Simulation summary

Compound  Space group  Theory  Remark  Result
Bi2Se3  C2/m  r2SCAN+rVV10  -  elastic tensor component C46 3.8 GPa
ZrAuAl₂  Cmcm, orthorhombic  DFT (r2SCAN)  -  elastic tensor component C11 211 GPa; elastic tensor component C12 99.4 GPa; elastic tensor component C13 105 GPa; elastic tensor component C22 220 GPa; elastic tensor component C23 73.7 GPa; elastic tensor component C33 192 GPa
CrRh3  Pm-3m  DFT (r2SCAN)  -  elastic tensor component C11 374 GPa; elastic tensor component C12 175 GPa; elastic tensor component C44 181 GPa
Ba₄Sr₄Mg  I4/m, tetragonal  DFT (r2SCAN)  -  elastic tensor component C11 14.6 GPa; elastic tensor component C12 8.5 GPa; elastic tensor component C13 7.8 GPa; elastic tensor component C33 16.2 GPa; elastic tensor component C44 6.3 GPa; elastic tensor component C66 7.8 GPa
BaNb₃S₆  P6₃/mcm, hexagonal  DFT (r2SCAN)  -  elastic tensor component C11 149 GPa; elastic tensor component C12 43.0 GPa; elastic tensor component C13 23.6 GPa; elastic tensor component C33 111 GPa; elastic tensor component C44 19.2 GPa
Mg2Pt3O8  C2/m  DFT (r2SCAN)  -  elastic tensor component C11 155 GPa; elastic tensor component C12 70.0 GPa; elastic tensor component C13 122 GPa; elastic tensor component C22 284 GPa; elastic tensor component C23 107 GPa; elastic tensor component C33 293 GPa
Y₃Pt₃In₂Sn  Amm2, orthorhombic  DFT (r2SCAN)  -  elastic tensor component C44 53.0 GPa; elastic tensor component C55 60.2 GPa; elastic tensor component C66 58.9 GPa
InGa2  P63/mmc  DFT (r2SCAN)  elastically unstable  elastic tensor component C11 48.8 GPa; elastic tensor component C12 48.8 GPa; elastic tensor component C13 46.1 GPa; elastic tensor component C33 67.2 GPa; elastic tensor component C44 -0.6 GPa
Ba₃Al₂  Cmmm, orthorhombic  DFT (r2SCAN)  -  elastic tensor component C11 49.2 GPa; elastic tensor component C12 8.2 GPa; elastic tensor component C13 7.0 GPa; elastic tensor component C22 24.3 GPa; elastic tensor component C23 14.4 GPa; elastic tensor component C33 33.0 GPa
MnGe2F6  P21/c  r2SCAN+U  -  elastic tensor component C46 0.5 GPa
SrAgAu  P-6m2  DFT (r2SCAN)  -  elastic tensor component C11 97.9 GPa; elastic tensor component C12 68.2 GPa; elastic tensor component C13 30.8 GPa; elastic tensor component C33 50.2 GPa; elastic tensor component C44 20.7 GPa
Ru₅RhGa₆  Immm, orthorhombic  DFT (r2SCAN)  -  elastic tensor component C44 117 GPa; elastic tensor component C55 84.9 GPa; elastic tensor component C66 115 GPa
La₆AuZn₅  Immm, orthorhombic  DFT (r2SCAN)  -  elastic tensor component C11 92.3 GPa; elastic tensor component C12 41.9 GPa; elastic tensor component C13 25.5 GPa; elastic tensor component C22 75.1 GPa; elastic tensor component C23 41.0 GPa; elastic tensor component C33 90.7 GPa
MnCr₃(PO₄)₆  P1, triclinic  r2SCAN+U  -  elastic tensor component C45 3.3 GPa; elastic tensor component C46 -3.5 GPa; elastic tensor component C56 -3.0 GPa
Cu₂Ti₅S₁₀  P-1, triclinic  DFT (r2SCAN)  -  elastic tensor component C44 45.2 GPa; elastic tensor component C55 52.5 GPa; elastic tensor component C66 33.6 GPa; elastic tensor component C14 4.8 GPa; elastic tensor component C15 2.7 GPa; elastic tensor component C16 -5.1 GPa
Zr₃Rh₄  R-3, rhombohedral  DFT (r2SCAN)  -  elastic tensor component C15 12.4 GPa